1. amorphous SiO2 surface bearing 4.1 OH groups per nm², reaction [C4H7O2]* + MoO2Cl2 → Cl* + [C4H7O2]MoO2Cl at a full inhibitor layer of butanoic acid (bound by nPrCOOH + OH* → C4H7O2* + H2O; 3.4 per nm²), less one molecule per cell,, A = 1.45 nm² per cell: r2SCAN+rVV10 (remark: not checked against measurements; one patch of a glass that a learned potential made; the separated products may be too high; the slab has a lower form) reaction energy (from the separated reactants to the separated products) 0.71 eV